Calculated properties

## gas-phase reaction TaH5 + H2S → TaH4(SH) + H2
PBE0-D3(BJ) results
remark: not checked against measurements; the reactants first form a complex; the barrier from the reactants' complex may be much higher
activation enthalpy at 298 K (one step, from separated reactants): -30.7 kJ/mol
activation entropy at 298 K and 1 bar (one step, from separated reactants): -142 J/(mol K)

## an extra Ru atom in amorphous Hf2Si2O5N2, charge +4, mean over cells' lowest sites
DFT-r2SCAN results
remark: this method missed its lab check; a learned potential made the glass
distance from Ru to its nearest atom: 1.84 Å

## the aqueous cleavage of the Hf-O bond of Hf(OH)3-OTi(OH)3 (a cluster model of doped or mixed HfO2) by F⁻, 3 further explicit waters, etchant at 1 mol/L, a path on which the metal first binds the new group
PBE0-D3(BJ)/SMD//B3LYP-D4 results
remark: this method missed its lab check; includes the metal's uptake of water; the metal may hold too few waters; forms with a further bridge, which can be much lower, were left out
Gibbs energy of the product complex relative to the separated reactants (25 °C): -30.0 kJ/mol

## clean cobalt (0001) surface, ordered monolayer of the alkyne C10H18 (R-C≡CH → RCC* + ½ H2, R = octyl), 3.81 molecules per nm², 1 per cell
rev-vdW-DF2 results
number of gauche bonds in the tails: 0 per cell
mean number of bonds to the surface: 6 per molecule
mean bond length from the molecule's C to the surface's Co: 2.00 Å

## MoCp(NO) adsorbed on Mo(321)
rev-vdW-DF2 results
remark: some starts fell apart, so it may be short-lived
net Bader charge on the adsorbate: -2.34 e
work function change on adsorption (one adsorbate per 1.11 nm²): -0.32 eV
highest harmonic wavenumber of the adsorbate: 2998 cm-1

## SiBrCH3(ads) → SiCH3(ads) + Br(ads) on Si-terminated tetragonal MoSi2(112)
rev-vdW-DF2 results
remark: not checked against measurements; the surface itself rearranges
reaction energy (each species adsorbed separately): -0.31 eV

## amorphous InGaZnO4 quenched at 270 K/ps, In atom (bonded to 5 O; 3.89 Å from the defect) at an O vacancy (charge 0; the missing O was bonded to 2 In, 1 Ga and 1 Zn; nearest metals Ga at 1.6 Å, In at 1.9 Å, Zn at 2.0 Å, In at 2.3 Å and In at 3.6 Å)
HSE06 on r2SCAN geometries results
remark: such values missed their lab check, which had only other elements; a learned potential made the glass; the sign means little, as η is near 1
quadrupole coupling C_Q of ¹¹⁵In: -181 MHz

## gas-phase dissociation SiCl(NHMe) → SiCl + NHMe
r2SCAN-D4//ωB97X-D3(BJ) results
remark: not checked against measurements
bond dissociation energy at 0 K: 4.07 eV

## cluster of 2 In atoms on the bare MgO(100) surface, lowest form found, unreacted with the surface
r2SCAN+rVV10 results
remark: this method missed its lab check
binding energy per atom against isolated adatoms (positive if bound): 0.63 eV
energy to detach one atom as an isolated adatom: 1.26 eV
binding energy per atom against free atoms (positive if bound): 1.52 eV

## amorphous Ga-Zn oxide (Ga:Zn = 5:1), O atom (bonded to 3 Ga; to 4 Ga without the defect; 2.88 Å from the defect) at an O vacancy holding one H (charge -1; as H on metal; the missing O was bonded to 2 Ga and 2 Zn; nearest metals Ga at 1.4 Å, Ga at 1.7 Å, Ga at 2.1 Å, Ga at 3.0 Å and Ga at 3.6 Å)
HSE06 on r2SCAN geometries results
remark: such values missed their lab check; a learned potential made the glass; metals trap two of the electrons, and in HSE06 such forms are almost never as stable as charge +1
quadrupole coupling C_Q of ¹⁷O: 4.79 MHz

## amorphous MoO3 with 4.1 OH per nm² (a model of molybdenum's native oxide), reaction O-H* + Si(nPr)(OMe)3 → O-Si(nPr)(OMe)2* + MeOH (Si(nPr)(OMe)3 = trimethoxy(propyl)silane), 1.46 nm² cell, gas at 10 Pa
transition-state theory on optB88-vdW//r2SCAN+rVV10 results
remark: r2SCAN+rVV10 missed its lab check on sticking probabilities; a lower path may exist; one patch of a glass that a learned potential made
log10 of the net rate per site in s⁻¹, ignoring competing reactions (150 °C): -1.9
log10 of the net rate per site in s⁻¹, ignoring competing reactions (250 °C): -2.2
log10 of the net rate per site in s⁻¹, ignoring competing reactions (350 °C): -2.5
log10 of the net rate per site in s⁻¹, ignoring competing reactions (450 °C): -2.6

## decomposition of adsorbed NO to N and O adatoms over Ru/Si-terminated RuSi(110) (CsCl prototype)
harmonic transition-state theory on optB88-vdW//rev-vdW-DF2 results
remark: the same calculation in rev-vdW-DF2 missed its lab check on barriers
log10 of the forward rate constant in s⁻¹ (200 °C): 6.3
log10 of the forward rate constant in s⁻¹ (300 °C): 7.3
log10 of the forward rate constant in s⁻¹ (400 °C): 8.0
log10 of the backward rate constant in s⁻¹ (300 °C, per site at unit coverages): -7.2

## amorphous SiO2 surface bearing 4.1 OH groups per nm², reaction O-[C5H15N2Si]* + MoO2Cl2 → O-MoOCl2(O[C5H15N2Si])* at a full inhibitor layer of tris(dimethylamino)(methyl)silane (bound by SiMe(NMe2)3 + H* → SiC5H15N2* + C2H7N; 1.4 per nm²), less one molecule per cell,, 1.45 nm² cell
HSE06-D3(BJ)//r2SCAN+rVV10 results
remark: not checked against measurements; one patch of a glass that a learned potential made; the slab has a lower form
transition-state energy (relative to the separated reactants): 1.46 eV
activation barrier (from the adsorbed state): 2.43 eV
reaction energy (from the separated reactants to the adsorbed products): -0.15 eV

## (111) surface of silicon with every outermost atom terminated by a single hydrogen atom, etch step (*Si)SiBr3 + H2O(g) → *SiH + SiBr3(OH)(g) (H2O breaking the last Si-Si back bond), 1.15 nm² cell
transition-state theory on rev-vdW-DF2//r2SCAN+rVV10 results
remark: r2SCAN+rVV10 missed its lab check on barriers
log10 of the rate of crossing the barrier in s⁻¹ (from the gas at 1 Torr, per free site, 25 °C): -24.2
log10 of the rate of crossing the barrier in s⁻¹ (from the gas at 1 Torr, per free site, 250 °C): -12.8
log10 of the rate of crossing the barrier in s⁻¹ (from the gas at 1 Torr, per free site, 600 °C): -6.7
log10 of the rate constant of crossing the barrier in s⁻¹ (from the adsorbed state, 25 °C): -18.4
log10 of the rate constant of crossing the barrier in s⁻¹ (from the adsorbed state, 250 °C): -6.1

## pristine Ru(0001), reaction [I]* + HfCl4 → Cl* + [I]HfCl3 at a full inhibitor layer of iodoethane (bound by EtI → C2H4* + I* + ½ H2; 2.5 per nm²), 1.57 nm² cell, gas at 10 Pa
transition-state theory on rev-vdW-DF2//r2SCAN+rVV10 results
remark: not checked against measurements; no saddle was found; the products lie above the transition state; with estimated vibrations
log10 of the net rate per site in s⁻¹, ignoring competing reactions (150 °C): -11.1
log10 of the net rate per site in s⁻¹, ignoring competing reactions (250 °C): -8.1
log10 of the net rate per site in s⁻¹, ignoring competing reactions (350 °C): -6.0

## gas-phase reaction Si(CH3)3(OC(CH3)(CHC(CH3)(O))) → Si(CH2)(CH3)(OC(CH3)(CHC(CH3)(O))) + CH4
ωB97M(2)//PBE0-D3(BJ) results
remark: the same calculation in ωB97M-V missed its lab check on main-group barriers
activation enthalpy at 298 K (one step): 311.3 kJ/mol

## a-Si3N4 with 4.3 NH2/nm² and 4.3 NH/nm², reaction N-H* + HfCl4 → N-HfCl3* + HCl at a full inhibitor layer of butylamine (bound by BuNH2 → C4H11N*; 1.7 per nm²), less one molecule per cell,, 1.16 nm² cell, gas at 10 Pa
transition-state theory on rev-vdW-DF2//r2SCAN+rVV10 results
remark: not checked against measurements; from a constrained structure, not a true saddle; its edge-sharing tetrahedra may be unusually reactive; one patch of a glass that a learned potential made; the products lie above the transition state; the slab has a lower form; with estimated vibrations
Arrhenius activation energy of the reaction from the adsorbed state (250 °C): 1.00 eV
log10 of the rate constant of the reaction from the adsorbed state in s⁻¹ (250 °C): 3.5
log10 of the reaction probability per collision (250 °C): 0.0

## free-standing (111) slab of monoclinic (P21/c) ZrO2 with 8 cation layers, with 4 × (O replaced by 2 F) on each face per 49 Å² cell
r2SCAN+rVV10 results
remark: not checked against measurements
surface energy (mean of both faces, relative to the crystal and free HF and H2O at 0 K): -0.85 J/m²
energy relative to the bulk monoclinic (P21/c) phase and free HF and H2O at 0 K: -163.5 meV per cation
energy change from the bare film (per O replaced by 2 F, taking up HF and giving off H2O, negative if favorable): -1.861 eV
magnitude of the difference between its faces' vacuum levels: 0.00 eV
change in ionisation energy from the bare film (from the bulk band edge, mean of both faces): 2.55 eV

## bare, unpassivated (110) InP, surface In atom (bonded to 3 P, and to Cl of the adsorbate; 0.3 Å below the adsorbate-free surface's top heavy atom) beside the adsorbed product of the step MoO2Cl2 → MoO2Cl* + Cl*, coverage 0.68 per nm²
r2SCAN ΔSCF on r2SCAN+rVV10 geometries results
remark: its lab check passed, but had no case like this; its calibration, in a metal, may not carry over; the product may have lower forms
core-level In 3d5/2 binding energy (from the vacuum level of the adsorbate-free surface, calibrated to one measured line): 449.38 eV

## amorphous Al2O3 bearing 7.2 OH groups per square nanometer, B atom (bonded to 3 H, and to O of the surface) of intact adsorbed BH3, coverage 0.90 per nm²
r2SCAN ΔSCF on r2SCAN+rVV10 geometries results
remark: not checked against measurements; one small patch, and a learned potential made the glass; the surface is metastable, as it has a lower form; a bond of the surface opens
core-level B 1s binding-energy shift (relative to B bonded to 3 H in gaseous BH3): -3.95 eV
initial-state part of the B 1s shift (relative to B bonded to 3 H in gaseous BH3): -1.55 eV
final-state (screening) part of the B 1s shift (relative to B bonded to 3 H in gaseous BH3): -2.40 eV

## amorphous InGaZnO_x (In/Ga/Zn molar ratio 2/1/3), Ga atom (bonded to 5 O at 1.82 to 2.15 Å), defect-free, quenched sample 2
LAK on r2SCAN geometries results
remark: such values missed their lab check; a learned potential made the glass
quadrupole coupling C_Q of ⁷¹Ga: -30.6 MHz

## amorphous InGaZnO_x (In/Ga/Zn molar ratio 1/3/6), O atom (neighbours Ga at 1.83 Å (which has 3 O), Zn at 2.04 Å (4 O), Zn at 2.12 Å (4 O), Zn at 2.21 Å (3 O); 2.49 Å from the defect) at an O vacancy (charge 0; the missing O was bonded to 1 Ga and 3 Zn; nearest metals Zn at 1.4 Å, Zn at 1.6 Å, Zn at 2.0 Å, Ga at 2.5 Å and Zn at 2.9 Å)
HSE06 ΔSCF on r2SCAN geometries results
remark: not checked against measurements; a learned potential made the glass
core-level O 1s binding-energy shift (relative to its element's mean in the defect-free film): 0.32 eV

## gaseous Pd(CO)3⁺, doublet, cation of: tricarbonylpalladium
ωB97X-D3(BJ) results
zero-point energy: 0.606 eV
lowest harmonic wavenumber: 58 cm-1
highest harmonic wavenumber: 2332 cm-1

## aqueous conversion of [Ni(OH)(H2O)5]⁺ (octahedral, triplet) to [Ni(OH)(H2O)4]⁺ (square pyramidal, triplet), balanced by liquid water
LC-ωPBE-D3(BJ)/SMD//B3LYP-D4 with no outer waters results
remark: not checked against measurements
standard Gibbs energy change at 25 °C: 15.4 kJ/mol

## amorphous gallium zinc oxide with an atomic Ga:Zn ratio of 1:5, H on metal at interstitial H (charge -1)
HSE06 on r2SCAN geometries results
remark: such values missed their lab check, which had only other elements; a learned potential made the glass; some sites include a lasting rearrangement of the glass; most sites probably have a lower form
size of the quadrupole coupling C_Q of ²H (mean over 8 sites): 0.065 MHz
size of the quadrupole coupling C_Q of ²H (lowest of 8 sites): 0.039 MHz
size of the quadrupole coupling C_Q of ²H (highest of 8 sites): 0.078 MHz
scatter (1σ) of the size of the quadrupole coupling C_Q of ²H (over 8 sites): 0.013 MHz
size of the quadrupole coupling C_Q of ²H (mean over the 3 sites where it's bonded to 2 Zn): 0.066 MHz
size of the quadrupole coupling C_Q of ²H (mean over the 3 sites where it's bonded to 3 Zn): 0.058 MHz

## BaPdAs2 in Cmcm, orthorhombic, r2SCAN structure, axes c < a < b
LAK results
product ρλ of resistivity and mean free path (constant mean free path, along a): 20.3 ×10⁻¹⁶ Ω m²
product ρλ of resistivity and mean free path (constant mean free path, along b): 73.9 ×10⁻¹⁶ Ω m²
product ρλ of resistivity and mean free path (constant mean free path, along c): 15.8 ×10⁻¹⁶ Ω m²
product ρλ of resistivity and mean free path (constant mean free path, from the conductivity's mean over directions): 23.8 ×10⁻¹⁶ Ω m²

## pristine W(110), reaction Mo(CO)6 → Mo(CO)6* (between the inhibitors) at a full inhibitor layer of butyl(dimethylamino)dimethylsilane (bound by SiMe2(nBu)(NMe2) → SiC8H20N* + ½ H2; 2.0 per nm²), 1.48 nm² cell, gas at 10 Pa
transition-state theory on optB88-vdW//r2SCAN+rVV10 results
remark: not checked against measurements; from a constrained structure, not a true saddle; the inhibitors move aside, over an unknown barrier; the top may be a constrained point on the way into the layer; with estimated vibrations
log10 of the net rate per site in s⁻¹, ignoring competing reactions (150 °C): -16.7
log10 of the net rate per site in s⁻¹, ignoring competing reactions (250 °C): -13.9
log10 of the net rate per site in s⁻¹, ignoring competing reactions (350 °C): -12.0

## freestanding HfO2 membrane with (110) faces and 6 cation layers, derived from the tetragonal P42/nmc polymorph, indexed on a 3.6 × 3.6 × 5.2 Å cell, with 1 × (O replaced by 2 Cl) on each face per 26 Å² cell
HSE06 on r2SCAN+rVV10 geometries results
remark: not checked against measurements; the film left that phase as it relaxed, and what it became depends on the search; the bare film was held to its symmetry
energy change from the bare film (per O replaced by 2 Cl, taking up HCl and giving off H2O, negative if favorable): -2.048 eV

## bare Rh(111) surface, O atom (in C4O4W; bonded to C; one of 3 alike) of reacted W(CO)6 (split into C4O4W (on Rh) and 2 × CO (on Rh)), coverage 1.01 per nm²
r2SCAN on r2SCAN+rVV10 geometries results
remark: other products may be lower
Bader charge of O (ground state): -1.10 e
range of the initial-state O 1s shifts over the like atoms (highest less lowest): 0.28 eV

## interstitial O in amorphous In-Ga-Zn oxide (In:Ga:Zn = 1:1:4), charge 0, as a peroxide ion, with O bonded to Zn at 2.02 Å, Zn at 2.06 Å, In at 2.62 Å, and O bonded to Zn at 2.03 Å, Zn at 2.05 Å, Zn at 2.10 Å
DFT-r2SCAN results
remark: a learned potential made the glass
O-O bond length: 1.493 Å
highest harmonic wavenumber of the defect's atoms, with the host held: 861 cm-1
mean Bader charge of that O: -0.72 e

## acid dissociation equilibrium [In(C2H3N3)(H2O)5]³⁺ ⇌ [In(C2H3N3)(OH)(H2O)4]²⁺ + H⁺ in water, ligand, in any protonation state: 1,2,4-triazole
PBE0-D3(BJ)/SMD//B3LYP-D4 with no outer waters and a literature proton hydration energy results
remark: the same calculation in ωB97M-V/SMD missed its lab check; the method's mean absolute error on like measurements is 4.1 log units
pKa at 25 °C: 0.7

## gaseous SiMe3(Me-amd), name: (N,N'-dimethylacetamidinato)trimethylsilane
ωB97M-V without VV10//ωB97X-D3(BJ) results
remark: not checked against measurements
mean static electronic polarizability: 19.3 Å³